{"formula": "CdHgZn2Te4", "sg": "Pm", "xc": "PBEsol", "computed min. direct gap [eV]": 0.364}
{"formula": "orthorhombic ordered Mg0.5Hg0.5S", "sg": "Pmc21", "xc": "vdW-DF3-opt1", "formation energy [eV atom⁻¹]": -0.9}